Computed values

formula	symmetry	system	functional	remark	result
SnGe5	Imm2	-	PET-MAD-S 1.6 (machine-learned potential)	without LO-TO splitting	highest optical phonon frequency at Γ 276 1/cm
Al2Ru5Nb2Ti	P4/mmm	-	r²SCAN+SOC	-	theoretical energy gap 0.00 eV
InGa4P2As3	R3m	+2.4% biaxial strain in the (0001) plane	r²SCAN+rVV10+SOC	-	theoretical minimum direct band gap 0.711 eV
ZrMo2O8 (zirconium(IV) molybdate)	P-3m1	-	rVV10	doubtful: it relaxed to a cell whose proportions differ from the given one's by over 8%	formation energy from the elements -2.53 eV/atom
rhombohedral aluminium carbide	-	uniaxial ε_[1-100] = -1.5%, ε⊥ = 0	r2SCAN meta-GGA	-	⟨dNN⟩ 1.951 Å; smallest first-neighbour distance of carbon 1.911 Å; maximum distance from C to its first-shell neighbors 2.162 Å
NiWF6	R-3	-	DFT-LDA	-	lowest optical phonon frequency at Γ (imaginary shown as negative) 148.5 1/cm
CaLaAgGa	F-43m	-	HSE06 hybrid DFT	-	theoretical energy gap 0.00 eV
Bi2SrS6	P-31m	-	r2SCAN meta-GGA	-	formation energy from the elements -0.41 eV/atom
Au7Mn	I4/mmm	-	PBEsol+DMFT	-	largest persistent d-electron local moment in the paramagnet 3.902 μB; max. d-shell μ_inst 3.970 μB
TaSi3Ge4	Pm	-	DFT (PBEsol)	-	electronic density of states near the Fermi level (within about 0.2 eV) 0.517 states/eV per atom
ordered Mg0.75Zn0.25Cl2	C2	-	WC	doubtful: it includes the strain energy of another functional's geometry	formation energy from the elements -1.66 eV/atom
ordered GeS0.8Te0.2	R-3m	-	r2SCAN meta-GGA	-	formation energy from the elements -0.10 eV/atom